Simulation summary

Compound & Case & Method & Remark & Result \\
\hline
the reaction TaBr5* → TaBr4* + Br* on Al-terminated Al3Ta(110) precovered with 7.2 Br per nm² & 1.4 nm² cell & harmonic transition-state theory on rev-vdW-DF2 & this method missed its lab check on clean surfaces' barriers; the surface itself rearranges; the layer has a lower arrangement that the search missed; the layer rearranges into a higher form than its reference, and a lower one may exist; may include a further rebuilding of the surface; only an estimate, as no saddle converged; may be too fast, as any rise to the separated fragments isn't counted & log10 of the forward rate constant in s⁻¹ (200 °C) 2.8; log10 of the forward rate constant in s⁻¹ (300 °C) 4.5; log10 of the forward rate constant in s⁻¹ (400 °C) 5.7 \\
F-terminated Si(110) (one F per surface Si atom) & etch step (*Si)(*SiF)SiF2 + F(g) → (*Si)SiF3 + *SiF• (F• breaking the Si-Si chain bond; once the site has reacted with 1 F2), computational cell spanning 1.25 nm² in the surface plane & HSE06-D3(BJ)//r2SCAN+rVV10 & not checked against measurements & reaction energy (from the separated reactants to the product) -3.73 eV \\